Calculated properties

formula; space group; case; method; result
rhombohedral AuAlTe2; R-3m; at the lattice parameters of AgAlTe2; DFT-PBE; "average distance from each atom to its closest neighbor 2.906 Å; Au-site bond length averaged over the 6 nearest neighbours 2.972 Å"
K3Ta2NbO9; P4/mmm; +2% biaxial strain in the (110) plane, other dimensions held; DFT-PBEsol; "average distance from each atom to its closest neighbor 2.178 Å; distance from oxygen to the closest atom in its first coordination shell 2.014 Å; maximum first-shell O–neighbour separation r_max 2.036 Å"
orthorhombic ordered Sn0.25Si0.75O2; Cmmm; [010], [001] shear strain component = +3.38%; DFT-r2SCAN; "average distance from each atom to its closest neighbor 1.795 Å; distance from oxygen to the closest atom in its first coordination shell 1.761 Å; maximum first-shell O–neighbour separation r_max 2.174 Å"
InBiPBr; -; 2D sheet, +2% in-plane biaxial strain; DFT-PBEsol; "average distance from each atom to its closest neighbor 2.823 Å; geometric thickness (center to center of the outermost atoms) 4.790 Å; distance from phosphorus to the closest atom in its first coordination shell 2.749 Å; maximum first-shell P–neighbour separation r_max 2.901 Å"